{"compound": "α-cristobalite SiO₂ (101) with silanol number α_OH = 4.9 nm⁻² (single silanols)", "system": "Cl atom (in C3H9ClSbSiTe; bonded to Sb) of the adsorbed product of the step O-SbCl2* + Te(SiMe3)2 → O-SbCl(Te(SiMe3))* + SiMe3Cl (earlier: SbCl3 binds at O-H and loses Cl as HCl), adsorbed at a surface density of 0.61 × 10¹⁴ per cm²", "method": "PBEsol ΔSCF on r2SCAN+rVV10 geometries", "remark": "its lab check passed, but had no case like this; the product may have lower forms; less sure, as electrons probably drifted into a level that the hole pulls down", "Cl 2p3/2 binding energy (referenced to the vacuum level of the adsorbate-free surface, calibrated to one measured line) [eV]": 204.32}
{"compound": "fluorinated (001)-oriented m-HfO₂ slab with 7.6 bridge-bonded F atoms per nm²", "system": "Cl atom (in ClF2; bonded to 2 F, and to O of the surface) of reacted ClF3 (split into ClF2 (on O) and F (on Hf)), adsorbed at a surface density of 0.95 × 10¹⁴ per cm²", "method": "r2SCAN ΔSCF on r2SCAN+rVV10 geometries", "remark": "its lab check passed, but had no case like this; one of several forms of this termination; the surface is metastable, as it has a lower form; other products may be lower; less sure, as electrons probably drifted into a level that the hole pulls down", "Cl 2p3/2 binding energy (referenced to the vacuum level of the adsorbate-free surface, calibrated to one measured line) [eV]": 210.21}
{"compound": "0.25 ML O(fcc)/Ir(111)-(2×2)", "system": "Cl atom (bonded to Si, and to Ir of the surface) of intact adsorbed SiMe2Cl2, adsorbed at a surface density of 0.98 × 10¹⁴ per cm²", "method": "PBEsol ΔSCF on r2SCAN+rVV10 geometries", "remark": "its lab check passed, but had no case like this; at best metastable, as a reacted form is lower", "binding energy of the Cl 2p3/2 photoemission line (zero at the Fermi level, calibrated using one measured line) [eV]": 199.27}
{"compound": "pristine (101̄0)-oriented slab of wurtzite-phase ZnO", "system": "Cl atom (bonded to 2 Zn of the surface) of reacted BCl3 (split into BCl2 (on O and Zn) and Cl (on Zn)), adsorbed at a surface density of 0.75 × 10¹⁴ per cm²", "method": "HSE06 ΔSCF on r2SCAN+rVV10 geometries", "remark": "its lab check passed, but had no case like this; other products may be lower", "Cl 2p3/2 binding energy (referenced to the vacuum level of the adsorbate-free surface, calibrated to one measured line) [eV]": 203.74}
{"compound": "uncovered (111) face of rhodium", "system": "Cl atom (bonded to 3 Rh of the surface) of the adsorbed product of the step WCl5 → WCl4* + Cl*, adsorbed at a surface density of 1.01 × 10¹⁴ per cm²", "method": "r2SCAN ΔSCF on r2SCAN+rVV10 geometries", "remark": "its lab check passed, but had no case like this; the product may have lower forms", "binding energy of the Cl 2p3/2 photoemission line (zero at the Fermi level, calibrated using one measured line) [eV]": 198.54}
{"compound": "bare (101) surface of anatase TiO₂", "system": "Cl atom (bonded to Ti of the surface) of reacted SiH2Cl2 (split into ClH2Si (on O and Ti) and Cl (on Ti)), adsorbed at a surface density of 0.86 × 10¹⁴ per cm²", "method": "HSE06 ΔSCF on r2SCAN+rVV10 geometries", "remark": "its lab check passed, but had no case like this; other products may be lower", "Cl 2p3/2 binding energy (referenced to the vacuum level of the adsorbate-free surface, calibrated to one measured line) [eV]": 203.36}
{"compound": "clean (1̄11) face of ZrO₂ in the monoclinic phase", "system": "Cl atom (bonded to Ti, and to Zr of the surface; one of 3 alike) of intact adsorbed TiCl4, adsorbed at a surface density of 0.75 × 10¹⁴ per cm²", "method": "PBEsol ΔSCF on r2SCAN+rVV10 geometries", "remark": "its lab check passed, but had no case like this", "Cl 2p3/2 binding energy (referenced to the vacuum level of the adsorbate-free surface, calibrated to one measured line) [eV]": 204.05}
{"compound": "uncovered (100) face of copper", "system": "Cl atom (bonded to B, and to Cu of the surface; one of 2 alike) of intact adsorbed BCl3, adsorbed at a surface density of 0.99 × 10¹⁴ per cm²", "method": "r2SCAN ΔSCF on r2SCAN+rVV10 geometries", "remark": "its lab check passed, but had no case like this", "binding energy of the Cl 2p3/2 photoemission line (zero at the Fermi level, calibrated using one measured line) [eV]": 199.21}
{"compound": "bare β-Ga2O3(010)", "system": "Cl atom (bonded to Hf, and to Ga of the surface) of intact adsorbed HfCl4, coverage 0.73 per nm²", "method": "HSE06 ΔSCF on r2SCAN+rVV10 geometries", "remark": "its lab check passed, but had no case like this; the surface is metastable, as it has a lower form; at best metastable, as a reacted form is lower; a bond of the surface opens", "Cl 2p3/2 binding energy (referenced to the vacuum level of the adsorbate-free surface, calibrated to one measured line) [eV]": 205.30}
{"compound": "Si(100)-(2×1), with one Cl on each dimer atom", "system": "surface Cl atom (with no bond; accepting an H bond from O; 1.0 Å below the adsorbate-free surface's top heavy atom) beside reacted BuPO3H2 (bonded to the surface, from which Cl came loose), coverage 0.42 per nm²", "method": "PBEsol ΔSCF on r2SCAN+rVV10 geometries", "remark": "its lab check passed, but had no case like this; other products may be lower", "Cl 2p3/2 binding energy (referenced to the vacuum level of the adsorbate-free surface, calibrated to one measured line) [eV]": 203.05}